DFT results

According to PET-OMat-S (machine-learned potential), MnTe2 (Fd-3m) has a shear modulus (VRH average) of 7.90 GPa, an E_Hill of 20.33 GPa, an elastic constant C11 of 31.47 GPa, an elastic constant C12 of 7.99 GPa and an elastic constant C44 of 6.03 GPa.

At the PET-OMat-S (machine-learned potential) level, ZrHfH2 (Pmm2) shows a shear modulus (VRH average) of 20.99 GPa and an E_Hill of 59.41 GPa.

At the r2SCAN level, MnZn (Pm-3m) (remark: not the ground state; doubtful) shows a shear modulus (VRH average) of 43.35 GPa, an E_Hill of 112.4 GPa, an elastic constant C11 of 109.3 GPa, an elastic constant C12 of 83.50 GPa, an elastic constant C44 of 91.57 GPa and a νH of 0.297.

According to r2SCAN, HgZn3S3Se (P3m1) has a shear modulus (VRH average) of 26.83 GPa, an E_Hill of 71.15 GPa, an elastic constant C11 of 101.6 GPa, an elastic constant C12 of 50.38 GPa and an elastic constant C13 of 43.90 GPa.

At the PBEsol level, GaAlNP (Pmm2) shows a shear modulus (VRH average) of 64.32 GPa, an E_Hill of 164.0 GPa, a νH of 0.275, an empirical Vickers hardness estimate of 9.712 GPa, an aggregate compressional wave velocity VP of 7.288 km s⁻¹ and a vt (polycrystal) of 4.060 km s⁻¹.

According to PET-OMAD-S (machine-learned potential), Cd3Zn3C2Te2 (Cmm2) has a shear modulus (VRH average) of 18.56 GPa and an E_Hill of 51.13 GPa.

According to PBEsol, CdHgSe2 (P3m1) (remark: doubtful) has a shear modulus (VRH average) of 13.67 GPa, an E_Hill of 37.67 GPa, an elastic constant C11 of 70.89 GPa, an elastic constant C12 of 46.14 GPa, an elastic constant C13 of 37.03 GPa and an elastic constant C33 of 81.61 GPa.

At the MACE-MPA-0 (machine-learned potential) level, CaSeO4 (P6222) shows a shear modulus (VRH average) of 28.37 GPa, an E_Hill of 73.20 GPa, an elastic constant C11 of 92.17 GPa, an elastic constant C12 of 37.68 GPa, an elastic constant C13 of 36.75 GPa and an elastic constant C33 of 119.1 GPa.